mBEEF gives tetragonal Mo1 Ni2 Pt1 (100) in I4/mmm, No. 139 (t_film = 7.5 Å) an electron work function of 5.01 eV. GGA-PBEsol gives trigonal As2 C2 Nb3 Ti1 (11-20) in P3m1, No. 156 (t_film = 8.2 Å) an electron work function of 4.09 eV. HSE gives tetragonal Ge1 S1 Y1 (101) in P4/nmm, No. 129 (t_film = 10.3 Å) (remark: doubtful) an electron work function of 4.27 eV. HISS predicts that cubic Fe1 Ta2 V1 (110) in Fm-3m, No. 225 (t_film = 8.7 Å) has an electron work function of 4.78 eV. MS1 predicts that the (100) surface of Zr2AuGe2 in P4/mbm (10.2 Å film) has an electron work function of 3.52 eV. r2SCAN+rVV10 predicts that a freestanding sheet of trigonal Ge1 Se1 Te1 in P3m1, No. 156 (thickness of 2 layers) (remark: doubtful) has an electron work function of 5.35 eV. LDA gives rock salt AmP (001) (t_film = 14.0 Å) an electron work function of 3.87 eV. HSE gives the (100) surface of Ni3Sb in I4/mmm (7.3 Å film) an electron work function of 4.61 eV. HSE03+SOC predicts that tetragonal Al1 Mg1 Pt2 (100) in I4/mmm, No. 139 (t_film = 10.2 Å) has an electron work function of 4.47 eV. TM predicts that tetragonal Hf2 Ni1 (101) in I4/mcm, No. 140 (t_film = 10.0 Å) has an electron work function of 3.75 eV. WC gives tetragonal Au1 Cu1 Pt1 Ti1 (100) in I-4m2, No. 119 (t_film = 11.7 Å) an electron work function of 4.96 eV. r²SCAN gives L12 NbRu3 (311) in Pm-3m, No. 221 (t_film = 4.6 Å) an electron work function of 4.37 eV.